DFT results

At the harmonic transition-state theory on r2SCAN+rVV10//rev-vdW-DF2 level, the reaction CH3NCH* → CH2NCH* + H* on Si-terminated TaSi2(10-12) (remark: the same calculation in rev-vdW-DF2 missed its lab check on barriers; the surface itself rearranges) shows a log10 of the reverse reaction rate per site in s⁻¹ at unit coverages and 300 °C of 1.0.

At the harmonic transition-state theory on rev-vdW-DF2 level, the bond scission of adsorbed AlHF₂ that gives AlHF* and F* on molybdenum (110) (remark: this method missed its lab check on barriers) shows a log10 of the reverse reaction rate per site in s⁻¹ at unit coverages and 300 °C of 12.2 and a log10 of the reactive sticking coefficient at 300 °C of 0.0.

According to harmonic transition-state theory on optB88-vdW//rev-vdW-DF2, the reaction MoO2I* → MoOI* + O* on Si-terminated tetragonal MoSi2(112) (remark: the same calculation in rev-vdW-DF2 missed its lab check on barriers; only an estimate, as no saddle converged) has a log10 of the reverse reaction rate per site in s⁻¹ at unit coverages and 300 °C of 6.5.

According to harmonic transition-state theory on RPBE//rev-vdW-DF2, Ta(CH₃)* + H* → Ta* + CH₄* on the aluminum-terminated (110) surface of Al₃Ta (remark: the saddle is only one stage's, and another may be higher; DFT didn't follow the whole path) has a log10 of the reverse reaction rate per site in s⁻¹ at unit coverages and 300 °C of 6.2.

At the harmonic transition-state theory on rev-vdW-DF2 level, the reaction AlCpI2* → AlI2* + (Cp)* on Al/Co-terminated CoAl(110) (remark: this method missed its lab check on barriers; a bond is so stretched that an adsorbate may be little more than its pieces; the barrier may be far too high, as the path may not begin at the reactant's lowest pose; only an estimate, as no saddle converged) shows a log10 of the reverse reaction rate per site in s⁻¹ at unit coverages and 300 °C of 9.4.

According to harmonic transition-state theory on r2SCAN+rVV10//rev-vdW-DF2, the surface reaction of acac ligands with adsorbed CH₃OH to adsorbed Hacac and CH₃O on Rh(111) (Hacac: acetylacetone (enol), acac: acetylacetonate) (remark: the same calculation in rev-vdW-DF2 missed its lab check on barriers; the slab's lower magnetic state isn't used) has a log10 of the reverse reaction rate per site in s⁻¹ at unit coverages and 300 °C of 10.1.

At the harmonic transition-state theory on RPBE//rev-vdW-DF2 level, the reaction ring-C6* → chain-C6* on Si-terminated tetragonal WSi2(112) (chain-C6: a chain of bare carbon atoms, ring-C6: a ring of bare carbon atoms) shows a log10(k_rev/s⁻¹) at 300 °C of -10.5.

According to harmonic transition-state theory on optB88-vdW//rev-vdW-DF2, the surface reaction AlH₂(N(CH₃)₃)(ads) → AlH₂(ads) + N(CH₃)₃(ads) on Ir(111) (remark: the same calculation in rev-vdW-DF2 missed its lab check on barriers; a bond is so stretched that an adsorbate may be little more than its pieces) has a log10 of the reverse reaction rate per site in s⁻¹ at unit coverages and 300 °C of 4.2.